DFT results

1. R3̄ chromium triiodide (0001)/R3̄m barium hexafluorosilicate (112̄0) interface: r2SCAN+rVV10 work of interfacial separation 0.20 J m⁻², closest atomic contact across the interface 3.07 Å, interface dipole potential -0.13 eV
2. I4̄2m copper zinc germanium sulfide (110)/P4̄m2 InGaSb₂ (100) [zincblende (110)] interface: r2SCAN+rVV10 work of interfacial separation 0.69 J m⁻², closest atomic contact across the interface 2.41 Å, interface dipole potential 0.83 eV
3. junction between ZnS₀.₅₆₂₅Se₀.₁₈₇₅Te₀.₂₅ and ZnS₀.₁₈₇₅Se₀.₇₅Te₀.₀₆₂₅, (001) orientation, at the in-plane lattice constant of ZnSe: HSE06+SOC barrier height for electrons going from ZnS₀.₅₆₂₅Se₀.₁₈₇₅Te₀.₂₅ to ZnS₀.₁₈₇₅Se₀.₇₅Te₀.₀₆₂₅ -0.105 eV, barrier height for holes going from ZnS₀.₅₆₂₅Se₀.₁₈₇₅Te₀.₂₅ to ZnS₀.₁₈₇₅Se₀.₇₅Te₀.₀₆₂₅ 0.169 eV, calculated band gap of ZnS₀.₅₆₂₅Se₀.₁₈₇₅Te₀.₂₅ 2.203 eV, calculated band gap of ZnS₀.₁₈₇₅Se₀.₇₅Te₀.₀₆₂₅ 2.267 eV
4. Tm on InP(001): r²SCAN interfacial energy per unit area (γ_int) -3.29 J m⁻²
5. ML phosphorene on a cobalt (0001) electrode: r2SCAN+rVV10 (remark: the sheet didn't stay whole) energy per unit area to separate the interface into unrelaxed slabs 3.440 J m⁻², vertical distance between the monolayer and the surface 1.817 Å, contact work function 5.057 eV, vacuum level shift on adding the 2D layer -0.464 eV
6. Pnma dinickel germanide (001)/Pna2₁ magnesium germanium nitride (010) interface: r2SCAN+rVV10 (remark: this method failed a lab check: work of separation) work of interfacial separation 2.15 J m⁻²
7. I4/mcm TlInTe2(110) on I41/amd LuVO4(100): r2SCAN+rVV10 work of interfacial separation 0.34 J m⁻², closest atomic contact across the interface 2.78 Å, interface dipole potential -0.32 eV
8. Fm3̄m aluminum (111)/I4₁/amd scandium phosphate (110) interface: r2SCAN+rVV10 closest atomic contact across the interface 1.94 Å, interface dipole potential 0.02 eV
9. junction between gallium arsenide and InAlP (In content 50%), (001) orientation, at the in-plane lattice constant of GaAs: HSE06+SOC barrier height for electrons going from GaAs to In₀.₅Al₀.₅P 0.136 eV, barrier height for holes going from GaAs to In₀.₅Al₀.₅P 0.759 eV, calculated band gap of GaAs 1.304 eV, calculated band gap of In₀.₅Al₀.₅P 2.199 eV [experiment: the interface of GaAs with In0.5Al0.5P: conduction band offset = 0.31 eV (In0.5Al0.5P's edge is the higher), valence band offset = 0.62 eV (GaAs's edge is the higher)]
10. junction between InAsP (P content 25%) and In₀.₈₇₅Ga₀.₁₂₅As₀.₆₈₇₅P₀.₃₁₂₅, (001) orientation, at the in-plane lattice constant of GaSb: HSE06+SOC barrier height for electrons going from InAs₀.₇₅P₀.₂₅ to In₀.₈₇₅Ga₀.₁₂₅As₀.₆₈₇₅P₀.₃₁₂₅ 0.020 eV, barrier height for holes going from InAs₀.₇₅P₀.₂₅ to In₀.₈₇₅Ga₀.₁₂₅As₀.₆₈₇₅P₀.₃₁₂₅ -0.043 eV, calculated band gap of InAs₀.₇₅P₀.₂₅ 0.435 eV, calculated band gap of In₀.₈₇₅Ga₀.₁₂₅As₀.₆₈₇₅P₀.₃₁₂₅ 0.412 eV
11. a-Y₀.₉Si₀.₁O₁.₅₅/gallium nitride: r2SCAN with hybrid band edges (remark: a learned potential made the glass) hole barrier height 1.277 eV
12. I4/mmm tungsten disilicide (001)/Pm3̄m Pd₃Sn (100) interface: r2SCAN+rVV10 work of interfacial separation 4.34 J m⁻², closest atomic contact across the interface 2.27 Å, contact potential difference Φ(WSi₂) − Φ(Pd₃Sn) -0.34 eV
13. P6₃/mmc vanadium aluminum carbide (0001) contact to F4̄3m ZrCoBi (110): r2SCAN+rVV10 with HSE06 band edges (remark: this method failed a lab check: a barrier's change between two metals on one substrate) φBn 0.35 eV, φBp 0.95 eV
14. Pnma dinickel silicide (100) contact to I4₁/a strontium tungstate (112): r2SCAN+rVV10 with HSE06 band edges (remark: this method failed a lab check: a barrier's change between two metals on one substrate) φBn 1.27 eV, φBp 4.67 eV
15. silver in contact with 6H-SiC (0001): r2SCAN with HSE06 band edges (remark: this method failed its lab check) φBn 1.52 eV, φBp 1.39 eV [experiment: Ag on SiC (6H): Schottky barrier for electrons = 1.1 eV (300 K, n-type, C face, I-V), Schottky barrier for holes = 1.15 eV (p-type, photoresponse)]
16. copper (001)/baryte-structured barium sulfate (100) interface: r2SCAN+rVV10 with HSE06 band edges φBn 3.11 eV